Si9C [Imm2, orthorhombic] by DFT (PBEsol) → lowest optical phonon at the zone centre (negative if imaginary) 115.8 cm⁻¹
wurtzite ZnO [P63mc], (10-10) surface, 11.4 Å film by HSE06@PBE → calculated band gap 2.50 eV [observed: bulk ZnO (P63mc): band gap 3.4 eV (298 K)]
Nb6AlIn [Pm-3] by DFT (PBEsol) → density of states within about 0.4 eV of the Fermi level 1.287 states/eV per atom
SnGeSeTe [Pm, monoclinic], neutral Ge antisite on the Sn site (Ge_Sn) (next to 2 Se and 1 Te), periodic cell with 32 atoms by rVV10 → calculated widest gap near the Fermi level 0.564 eV, calculated gap between filled and empty levels 0.564 eV
Ge2BiSbS5 [Cm, monoclinic] by DFT-LDA → formation energy -0.30 eV/atom
InGaSSe [R3m, rhombohedral] by DFT-LDA → hole mass (harmonic mean over directions) 0.169 m_e
In4GaP5 [R3m, rhombohedral] by PBE+D3 (remark: doubtful: it includes the strain energy of another functional's geometry) → formation energy -0.26 eV/atom
BiSbS3 [R3m, rhombohedral], freestanding sheet, 2 monolayers by PBE+D3(BJ) (remark: doubtful) → ionization potential 5.91 eV